Simulation summary

| Compound | System | Method | Al kinetic energy perpendicular to the surface at 78.66 fs [eV] | Al kinetic energy perpendicular to the surface at 87.36 fs [eV] |
|---|---|---|---|---|
| fluorinated (0001) surface of α-Al₂O₃, with 5.1 terminal and 5.1 bridging F per nm² | recoil ejection of Al from the surface, kick along the outward normal to the Al atom, which has 5 Al-O and 1 Al-F bonds to the surface and lies 3.24 Å below the highest atom, 1.37 nm² cell at 0 K, one trajectory after a recoil of 24.94 eV | r²SCAN molecular dynamics | 5.19 | 5.02 |